DFT results

r²SCAN+rVV10 run on Cs2O2 in Immm finished: density = 4.86 g/cc, energy above the convex hull of competing phases = -88 meV atom⁻¹, cohesive energy per atom = 3.04 eV/atom [experiment: density = 4.74 g/cm³ (powder, X-ray density)]
r²SCAN+rVV10 run on Mg4Zn4P12ON24 in Cm, No. 8 finished: density = 3.44 g/cc, energy above the convex hull of competing phases = 83 meV atom⁻¹, cohesive energy per atom = 4.67 eV/atom
r2SCAN run on G-phase Fe6Ni16Si7 finished: density = 7.46 g/cc, energy above the convex hull of competing phases = 36 meV atom⁻¹, cohesive energy per atom = 5.02 eV/atom, density of states at the Fermi level = 0.64 per eV per atom
r2SCAN run on BaRu2P2 in I4/mmm finished: density = 6.69 g/cc, energy above the convex hull of competing phases = -240 meV atom⁻¹, cohesive energy per atom = 5.36 eV/atom, density of states at the Fermi level = 0.32 per eV per atom
PBEsol run on Co2Zn2N in P4/mmm finished: density = 8.06 g/cc, energy above the convex hull of competing phases = 191 meV atom⁻¹, density of states at the Fermi level = 0.61 per eV per atom
r2SCAN run on rhodium germanide (Rh3Ge2) in P-3m1, No. 164 finished: density = 10.05 g/cc, energy above the convex hull of competing phases = -12 meV atom⁻¹, cohesive energy per atom = 5.32 eV/atom, density of states at the Fermi level = 0.27 per eV per atom
r²SCAN+rVV10 run on thallium indium selenide in I-42d, No. 122 finished: density = 6.50 g/cc, energy above the convex hull of competing phases = 70 meV atom⁻¹, cohesive energy per atom = 3.20 eV/atom [experiment: TlInSe2 (tetragonal, I4/mcm): density = 7.18 g/cm³ (single crystal, 293 K)]
r2SCAN run on Er5Ni2Ru4Sn4Si4Te2 in I4/mmm, No. 139 finished: density = 8.72 g/cc, energy above the convex hull of competing phases = 27 meV atom⁻¹, density of states at the Fermi level = 0.41 per eV per atom
r2SCAN run on intermetallic Hf3Os2Au2 in I4/mmm, No. 139 finished: density = 17.70 g/cc, energy above the convex hull of competing phases = 62 meV atom⁻¹, cohesive energy per atom = 6.66 eV/atom, density of states at the Fermi level = 0.27 per eV per atom
r²SCAN+rVV10 run on ordered Hg0.25Zn0.75S in P6_3mc, No. 186 finished: density = 5.25 g/cc, energy above the convex hull of competing phases = 23 meV atom⁻¹, cohesive energy per atom = 3.03 eV/atom
r²SCAN+rVV10 run on intermetallic NaLi13Cu7Sn7 in R3m, No. 160 finished: density = 5.30 g/cc, energy above the convex hull of competing phases = 27 meV atom⁻¹, cohesive energy per atom = 2.99 eV/atom, density of states at the Fermi level = 0.26 per eV per atom
r2SCAN run on intermetallic SrNi3In2 in P6/mmm, No. 191 finished: density = 7.51 g/cc, energy above the convex hull of competing phases = 109 meV atom⁻¹, cohesive energy per atom = 3.62 eV/atom, density of states at the Fermi level = 0.39 per eV per atom